Simulation summary

* C on the Si site at the Σ11 (113)[1-10] symmetric tilt grain boundary in fluorite NiSi₂, substituting for Si 0.6 Å from the boundary plane, one solute atom per 0.72 nm²: DFT-r2SCAN (remark: not checked against measurements; the solute relaxes over 1 Å off that site) segregation energy relative to a substitutional site in bulk NiSi₂ (negative = favorable segregation) -1.56 eV